Task: estimate the DFT (LDA) result for the TiPdSi<sub>2</sub> (0 1 0) surface (P2<sub>1</sub>/m) (film 5.3 angstroms in thickness).
Answer: work function 4.4 eV

Q: What does r2SCAN+D3(BJ) give for In2SeS (Pm)?
A: The mean electron mass is 0.15 electron masses.

Task: estimate the DFT-PBEsol result for a Si<sub>Mo</sub>[0] center in MoSiC<sub>2</sub> (P-4m2) (32-atom simulation cell, with respect to the elemental phases).
Answer: defect formation energy -1.7 eV

Q: What does DFT-PBE give for the cesium hexaiodostannate double perovskite (1 1 1) surface (film 20.9 angstroms in thickness)?
A: The electron affinity is 5.3 eV.

Q: What does RPBE give for YGa<sub>2</sub>ScN<sub>4</sub> (P3m1)?
A: The computed band gap is 2.0 eV.

Q: What does DFT-PBE give for the TiNiAl<sub>2</sub> (1 0 0) surface (I4/mmm) (film 4.3 angstroms in thickness)?
A: The surface energy is 1.4 J/m².

Task: estimate the DFT-PBEsol result for Zr<sub>2</sub>PtZn (P4mm).
Answer: lattice constant a 3.348 Å, lattice constant c 6.464 Å, density 10.15 g/cm³, mean distance to the nearest neighbour 2.783 Å and shortest distance between two atoms 2.734 Å

Q: What does vdW-DF-cx give for the (11-20) surface of P2-NaCoO2 (P63/mmc) (7.3 Å film)?
A: The computed band gap is 0.0 eV.

Task: estimate the DFT (LDA) result for a F<sub>i</sub>[0] center in spinel zinc indate (Fd-3m) (28-atom simulation cell, with respect to the elemental phases) (remark: doubtful: it includes the strain energy of another functional's geometry).
Answer: defect formation energy -0.1 eV

Task: estimate the PBE+D3(BJ) result for an I<sub>Te</sub> center (site 1 of 4) in Td-tungsten ditelluride (6.25% I doping).
Answer: lattice constant a 3.496 Å, lattice constant b 6.245 Å, lattice constant c 13.82 Å, mean distance from the doped site to its 3 nearest neighbours 2.854 Å and change in volume per atom 1.728 %

Task: estimate the HSE06@PBE result for Bi2O2Se (I4/mmm).
Answer: computed widest gap near the Fermi level 1.208 eV and computed gap between filled and empty levels 1.208 eV

Q: What does DFT-r2SCAN give for the chalcopyrite magnesium silicon arsenide (1 1 0) surface (film 12.6 angstroms in thickness)?
A: The electron affinity is 4.3 eV.

Task: estimate the DFT-PBE result for the Hg<sub>2</sub>ZnTeS<sub>2</sub> (1 0 0) surface (Imm2) (film 8.6 angstroms in thickness).
Answer: surface energy 0.1 J/m²

Q: What does DFT-PBE give for Pd (Fm-3m) (remark: doubtful)?
A: The density of states within about 0.4 eV of the Fermi level is 1.641 states/eV per atom.

Task: estimate the DFT-PBEsol result for the (100) surface of TiNiGe2 (Pmn21) (3.9 Å film).
Answer: density of states within about 0.2 eV of the Fermi level 0.637 states/eV per atom

Task: estimate the DFT-PBE result for MnCoCuAl (P4mm) (remark: not the ground state).
Answer: density of states within about 0.2 eV of the Fermi level 0.458 states/eV per atom, mean Fermi velocity 4.570 10⁵ m/s, spin polarisation near the Fermi level -2.15 %, largest spin moment on one atom 3.310 μB, shear modulus (Hill average) 65.27 GPa and Young's modulus (Hill average) 169.7 GPa

Q: What does DFT-PBE give for a Sn<sub>Ti</sub> center in TiVO<sub>3</sub> (R3c) (sublattice concentration 1/8)?
A: The net spin moment of the cell is 0.000 μB and the largest spin moment on one atom is 1.890 μB.

Q: What does DFT-PBEsol give for the (001) surface of Sn3Ge (C2/c) (4.0 Å film)?
A: The mean distance to the nearest neighbour is 2.821 Å, the distance between the film's outermost nuclei is 2.613 Å and the shortest distance between two atoms is 2.759 Å.

Q: What does SevenNet-0 (machine-learned potential) give for ZrSiC<sub>2</sub> (R3m)?
A: The energy of formation is -0.1 eV per atom.

Task: estimate the DFT (LDA) result for the Hg<sub>4</sub>ZnSeTe<sub>4</sub> (11-20) surface (R3m) (film 9.0 angstroms in thickness).
Answer: electron affinity 4.3 eV

Q: What does DFT-PBE give for the Sn<sub>2</sub>GeSeTe<sub>2</sub> (0 1 0) surface (P2<sub>1</sub>/m) (film 6.5 angstroms in thickness)?
A: The ionization potential is 4.6 eV.

Q: What does DFT-r2SCAN give for the C40 tantalum disilicide (0001) surface (P6<sub>4</sub>22) (film 6.6 angstroms in thickness)?
A: The density of states within about 0.2 eV of the Fermi level is 0.767 states/eV per atom.

Q: What does DFT-r2SCAN give for the HfTa<sub>2</sub>C<sub>3</sub> (10-10) surface (P-3m1) (film 5.5 angstroms in thickness) (remark: doubtful: it includes the strain energy of another functional's geometry)?
A: The surface energy is 3.9 J/m².

Task: estimate the DFT-PBEsol result for TiNb (I41/amd).
Answer: density of states within about 0.2 eV of the Fermi level 1.677 states/eV per atom